Simulation summary

Task: estimate the PBE+D3(BJ) result for SSeSn in Cc, #9.
Answer: E_form -0.35 eV atom⁻¹

Q: What does PBE give for MgS6SnY2 in P-6m2, #187?
A: The E_form is -1.30 eV atom⁻¹.

Q: What does PBE+U give for Al2Fe2MnO7 in Cc, #9?
A: The E_form is -2.44 eV atom⁻¹.

Q: What does PBEsol give for CuNi7 in Fm-3m, #225?
A: The E_form is 0.02 eV atom⁻¹.

Q: What does PBEsol give for Fe3Sn in Fm-3m, #225?
A: The E_form is 0.04 eV atom⁻¹.

Q: What does rVV10 give for AsB2N in P-3m1, #164?
A: The E_form is 0.05 eV atom⁻¹.

Task: estimate the PBE+D3(BJ) result for MoReS4 in P-6m2, #187.
Answer: E_form -0.68 eV atom⁻¹

Task: estimate the PBEsol result for As4GaIn4Sb in I-4m2, #119.
Answer: E_form -0.16 eV atom⁻¹

Q: What does r2SCAN give for NaS4W2 in P2/m, #10?
A: The E_form is -0.73 eV atom⁻¹.

Task: estimate the PBEsol result for B2CoMn in P21/m, #11 (remark: not the ground state).
Answer: E_form -0.45 eV atom⁻¹

Task: estimate the PBEsol result for lead zirconate titanate 50/50 in Pmm2, #25 (input geometry: Pmm2, No. 25).
Answer: E_form -2.47 eV atom⁻¹

Q: What does PBE+rVV10L give for Se3TeW2 in P3m1, #156?
A: The E_form is -0.40 eV atom⁻¹.

Task: estimate the PBE result for Li4VH4 in I4/m (remark: not the ground state; doubtful: it includes the strain energy of another functional's geometry).
Answer: E_form -0.19 eV atom⁻¹

Q: What does PBEsol give for Pb2SSe in R-3m, #166?
A: The E_form is -0.54 eV atom⁻¹.

Q: What does PBE+U give for Eu2Zn5Al in Cmcm?
A: The E_form is -0.23 eV atom⁻¹.

Q: What does r2SCAN give for Hf3LaLiO9Sr in P3m1, #156 (remark: doubtful: it includes the strain energy of another functional's geometry)?
A: The E_form is -3.59 eV atom⁻¹.